| Formula | System | Functional | Remark | C 1s binding energy (referenced to the vacuum level of the adsorbate-free surface, calibrated to one measured line) [eV] |
|---|---|---|---|---|
| hydroxylated m-HfO2(-111) termination (per nm²: 2.3 terminal OH, 2.3 μ-OH, 2.3 H2O) | C atom (in C5HF6O2; bonded to 3 F and C; one of 2 alike) of reacted hexafluoroacetylacetone (enol) (split into C5HF6O2 (on Hf) and H (on O)), coverage 0.76 per nm² | PBEsol ΔSCF on r²SCAN+rVV10 geometries | its lab check passed, but had no case like this; other products may be lower | 297.14 |
| (101) face of alpha-cristobalite SiO2 carrying 4.9 hydroxyls per square nanometre as single silanols | C atom (in a molecule with no bond to the surface; bonded to 2 H, N and C; one of 4 alike) of intact adsorbed Zr(NEtMe)4, coverage 0.61 per nm² | PBEsol ΔSCF on r²SCAN+rVV10 geometries | its lab check passed, but had no case like this; at best metastable, as a reacted form is lower | 290.93 |